DFT results

Calculations on the (0001) surface of alpha-alumina in R-3c (8.7 Å film) with PBEsol+D3(BJ) yield an electron affinity of 1.87 eV. Measurements on Al2O3 (phase not stated) find an electron affinity of 1.92 eV. With r²SCAN, we obtain for the (100) surface of KAuS in Cmcm (15.7 Å film) an electron affinity of 2.10 eV. Calculations on a neutral vacant tellurium site (next to 3 Sb) in a sheet of BiSbSeTe2 (35-atom cell) with GGA-PBE yield an electron affinity of 4.26 eV. With PBE+D3(BJ), we obtain for a sheet of ZnI2O6 in P3 (2 layers) (remark: doubtful) an electron affinity of 2.14 eV. Calculations on a sheet of Ga2SSe in C2/m (1 layer) with rev-vdW-DF2 yield an electron affinity of 4.13 eV. Calculations on the (1 0 0) surface of LiAlBr4 (lithium tetrabromoaluminate) in Cmmm (16.8 Å film) with SCAN yield an electron affinity of 5.19 eV. Calculations on the (1 1 0) surface of ZnTe (zinc telluride) (4.3 Å film) with GGA-PBE yield an electron affinity of 2.95 eV. Experimentally, ZnTe (zincblende, F-43m) has an electron affinity of 3.53 eV (300 K). Calculations on the (1 0 0) surface of AsIn3Sb2 in I-4m2 (6.8 Å film) with HSE06+D3(BJ) yield an electron affinity of 4.23 eV. With GGA-PBEsol, we obtain for the (111) surface of fluorite CdF2 in Fm-3m (19.0 Å film) an electron affinity of 5.44 eV. Experiment gives CdF2 (fluorite, Fm-3m) an electron affinity of 4 eV (single crystal, photoemission yield). Calculations on the (1 0 0) surface of Al2As3Ga3P2 in Imm2 (8.0 Å film) with HSE06@PBE (remark: doubtful: the k-points may have missed a band edge, or a crossing of bands) yield an electron affinity of 3.82 eV. Calculations on the (10-11) surface of silicon-XII (10.5 Å film, hydrogen-capped) with DFT-LDA yield an electron affinity of 3.93 eV. Calculations on the (11-20) surface of GeSi2Sn in P3m1 (6.1 Å film, hydrogen-capped) with GGA-PBE yield an electron affinity of 2.88 eV. With DFT-LDA, we obtain for a sheet of BrMoP in R3m (1 layer) (remark: doubtful) an electron affinity of 3.49 eV. With HSE06@PBE, we obtain for a sheet of HfO2 (hafnium oxide) in P-3m1 (3 layers) an electron affinity of 2.61 eV. Experiment gives HfO2 (phase not stated) an electron affinity of 2.7 eV. With DFT-LDA, we obtain for the (11-20) surface of Al4P2AsSb in R3m (8.1 Å film) an electron affinity of 4.45 eV. With DFT-LDA, we obtain for a sheet of Br2NbP2Sc in Pm (2 layers) (remark: doubtful) an electron affinity of 5.02 eV. With GGA-PBE, we obtain for the (0 0 1) surface of galena (lead sulfide) in Fm-3m (8.8 Å film) an electron affinity of 3.50 eV. In experiments on PbS (Fm-3m), the electron affinity is 4.6 eV (300 K). Calculations on a sheet of tungsten molybdenum selenide (WMoSe4) in Cm (1 layer) with PBE+D3(BJ) yield an electron affinity of 3.67 eV. Calculations on a sheet of 3R-molybdenum diselenide in R3m (3 layers) with HSE06@PBE (remark: doubtful) yield an electron affinity of 3.60 eV. Calculations on a sheet of MoSeTe in Pm (1 layer) with optB88-vdW yield an electron affinity of 3.75 eV. Calculations on a sheet of SbScTe3 with DFT-LDA yield an electron affinity of 5.07 eV. With PBE+D3(BJ), we obtain for the (0 1 0) surface of GeN2OSi in Cc (5.6 Å film) an electron affinity of 4.32 eV. Calculations on a (11-20) film of AlBiGaSb (about 9 Å thick (on the ordered crystal's own axes)) with GGA-PBE yield an electron affinity of 3.84 eV. Calculations on the (0 1 0) surface of Li2HfO3 (lithium hafnate) in C2/c (4.5 Å film) with rSCAN yield an electron affinity of 2.45 eV.